Calculated properties

At the rev-vdW-DF2 on r²SCAN+rVV10 geometries level, Ir adatom on freestanding pristine 1H-MoS2 monolayer, biaxially stretched by 4% (remark: not checked against measurements) shows a cross-layer diffusion barrier from the global-minimum site of 1.33 eV.
At the r²SCAN+rVV10 level, a bilayer of WSSe (Se-W-S from the bottom) on MoSSe (Se-Mo-S from the bottom) with its upper layer shifted 5/6 of the cell's long diagonal from AbA AcA stacking (sites lettered from the bottom, anions in capitals, strained to a common lattice, AbA BaB is at 1/3) (remark: not checked against measurements) shows an E − E(AbA BaB) of 48.76 meV per unit cell, an interlayer gap Δz between the interfacial atomic planes of 3.539 Å and a ΔV (top vacuum − bottom vacuum) of -1369.6 mV.
At the r²SCAN+rVV10 level, polar Pca2₁ HfO2 containing Mg on 6.25% of cation sites together with compensating O-site vacancies on 3.12% of O sites ((111) film, equibiaxial strain +2%, one SQS realization, cell contents Hf30Mg2O62) shows a calculated density of 9.847 g/cm^3 and an effective phonon frequency of the polar modes of 278 cm-1.
According to r²SCAN+rVV10, one Kr atom on free-standing monolayer h-BN with a ten-atom hole (two fused rings) whose 8 rim atoms each carry one H (at the permeation transition state, relaxed defect with two inequivalent sides, one labeled upper) has a height above the sheet's mid-plane of 0.17 Å, a lateral offset from the center of the defect of 0.16 Å, a QTAIM charge of Kr of 0.00 e, a nearest-neighbor distance from guest Kr to sheet H of 2.60 Å, a nearest-neighbor distance from guest Kr to sheet N of 3.31 Å and a guest-induced pore widening (mean lateral shift of the nearest atoms away from the guest) of 0.10 Å.
According to PBE0-D3(BJ)/SMD//B3LYP-D4, the cleavage of the Ti–O bond by H2O2 (O–O bond retained) in water for the Ti(OH)2F-OTi(OH)3 cluster model of TiO2 (3 additional explicit water molecules, 1 M etchant, pathway in which the metal first binds the incoming group) (remark: this method missed its lab check; includes the metal's uptake of water; the metal may hold too few waters; forms with a further bridge, which can be much lower, were left out) has a ΔG(TS4) vs. separated reactants (H transfer, 25 °C) of -12.9 kJ/mol, a Gibbs energy of the fourth intermediate relative to the separated reactants (with the bond whole and a new group other than water on the metal, 25 °C) of -24.5 kJ/mol, a free energy of TS5 (Ti-O bond breaking) at 25 °C with respect to the separated reactants of 0.6 kJ/mol and a free energy of the product complex with respect to the isolated reactants at 25 °C of -17.0 kJ/mol.
According to one-shot HSE06 on r²SCAN+rVV10 orbitals and geometries, an m-HfO2 (111) slab in vacuum (P21/c, 5 cation layers) (after in-plane lattice relaxation, areas referred to the as-cut slab, bare surfaces) (remark: not checked against measurements; the k-mesh can miss a band edge) has an E_vac − E_VBM averaged over both surfaces of 8.00 eV, an EA (average of both surfaces) of 2.20 eV and a calculated band gap (counting any surface states) of 5.80 eV.
According to G₀W₀@r²SCAN + r²SCAN relaxation energies, Zn on Ta's site in Aurivillius-phase SrBi2Ta2O9 in Cmc21 (remark: a charge may not be stable; the host's gap is unsure; the carriers probably lie mostly on the host's atoms; not converged with the cell's size; not checked against measurements) has a (+1/+2) thermodynamic transition level above the valence band edge of 0.64 eV and a (0/+1) thermodynamic transition level above the valence band edge of 0.98 eV.
At the rev-vdW-DF2 on r²SCAN+rVV10 geometries level, one In atom on free-standing monolayer 1H-MoSe2 with two neighbouring empty Se columns (remark: the same calculation in r2SCAN+rVV10 missed its lab check) shows a depth of the deepest binding site below the free-atom energy (positive if bound) of 2.47 eV, a saddle-point energy for permeation relative to the free atom of -1.78 eV, an energy relative to an adatom on the pristine sheet at its deepest site of -1.41 eV and an E_TS for penetration vs. adatom on the pristine sheet of -0.71 eV.
At the rev-vdW-DF2 level, SiH4 adsorbed on the Rh(111) surface precovered with 6.0 × 10^14 Cl atoms/cm² (in-plane cell area 1.01 nm²) (remark: a pose with a barely broken bond is lower; an adsorbed state may be short-lived; it may split as it lands) shows a shortest interfacial Si–Rh bond, adsorbate Si to surface Rh of 2.35 Å, a shortest interfacial H–Rh bond, adsorbate H to surface Rh of 1.61 Å and a longest silicon-hydrogen bond length in the adsorbate of 1.88 Å.
According to ωB97M-V//ωB97X-D3(BJ), the gas-phase dissociative electron attachment e⁻ + IrO2(OH) → IrO2⁻ + OH (remark: not checked against measurements) has a thermochemical threshold at 0 K of -0.07 eV.
According to transition-state theory on r²SCAN+rVV10, the reaction HfCl4 → HfCl3* + Cl* at a full inhibitor layer of methanethiol (bound by MeSH → CH3S* + ½ H2; 6.3 per nm²) on clean Ru(0001) (1.57 nm² supercell, gas pressure 10 Pa) (remark: not checked against measurements; an unconfirmed saddle; the product can fall back, so it assumes a further step that takes 1 s; with estimated vibrations) has a lg(r_net / s⁻¹) per site, competing pathways excluded, T = 150 °C of -4.4, a lg(r_net / s⁻¹) per site, competing pathways excluded, T = 250 °C of -5.5 and a lg(r_net / s⁻¹) per site, competing pathways excluded, T = 350 °C of -6.7.
According to DFT (LDA), Ge-substituted wurtzite Al0.67Sc0.33N (cation-site fraction 6.25%) with compensating cation vacancies (cation-site fraction 2.08%) (σ = 0, single SQS configuration, Al28Sc16Ge3N48) has a basal-plane static dielectric constant at fixed strain of 10.10 and a static relative permittivity ε_r along c at constant strain of 14.26.
At the a collision-limit estimate on ωB97M(2)//PBE0-D3(BJ) with Lindemann falloff level, the gas-phase reaction MoO2F2 → MoO2F + F (remark: not checked against measurements) shows a log10 of the upper-bound first-order rate constant (s⁻¹) at 300 °C under 100 Pa of N2 of -32.7.
At the r²SCAN+rVV10 level, ZrO2:Si (polar orthorhombic, Pca2_1) with Si on 3.12% of cation sites and 3.12% of O sites vacant, the vacancies uncompensated (σ = 0, single SQS configuration, Zr31SiO62) (remark: not checked against measurements) shows a lattice parameter a of 5.268 Å, a cell length b of 5.045 Å and a unit-cell dimension along the c axis of 5.044 Å.
According to transition-state theory on r²SCAN+rVV10, the reaction Ru(tmm)(CO)3 → Ru(tmm)(CO)2* + CO (Ru(tmm)(CO)3 = tricarbonyl(trimethylenemethane)ruthenium) on a-SiO2 surface covered with fluorine at 4.1 atoms/nm² (1.45 nm² supercell, gas pressure 10 Pa) (remark: this method missed its lab check on sticking probabilities; a lower path may exist; one patch of a glass that a learned potential made; the slab has a lower form) has an Arrhenius activation energy of the reaction from the adsorbed state at 250 °C of 2.10 eV, a log10 of the pre-exponential factor for the reaction from the adsorbed state in s⁻¹ at 250 °C of 13.8, a log10[k(250 °C)/s⁻¹] for the adsorbed precursor state reacting of -6.4, a log10 of the reverse rate constant in s⁻¹ at 250 °C of 9.2 and a log10 of the fraction of impinging molecules that react at 250 °C of -18.0.
According to transition-state theory on PBE0-D3(BJ), the gas-phase reaction GeH3(NiPr2) → GeH2 + HNiPr2 (remark: not checked against measurements) has a log10 k∞ (s⁻¹) at 200 °C of -9.3, a log10 k∞ (s⁻¹) at 300 °C of -5.4 and a log10 k∞ (s⁻¹) at 400 °C of -2.6.